Calculated properties

Within r2SCAN, AgZr2Ti (Cmmm, #65) is found to have an a-axis lattice constant of 4.382 Å, a unit cell dimension b of 4.393 Å, a lattice parameter c of 8.342 Å, a mass density of 6.992 g/cc, a mean nearest-neighbor separation of 3.012 Å and an average distance from Ti to its 12 nearest neighbors of 3.035 Å.
Within PBEsol, TaPt (R-3m) is found to have a calculated band gap of 0.00 eV. Measurements on TaPt (phase not stated) find a band gap of 0 eV (a metal, no gap).
Mg2GeSiAs4 (I-4, #82) was studied in evGW@r2SCAN, where its calculated band gap equals 1.99 eV.
IrTlCs2Cl6 (Fm-3m, #225) was studied in r2SCAN, where its calculated band gap equals 2.03 eV.